According to HSE06, ordered Mg$_{0.25}$Zn$_{0.75}$Se$_{0.125}$S$_{0.375}$Te$_{0.5}$ (Fmm2) has an energy of mixing from MgZn3Se2Te2 and MgZn3S2Te2 in the Pmm2 structure of 4.928 meV/atom.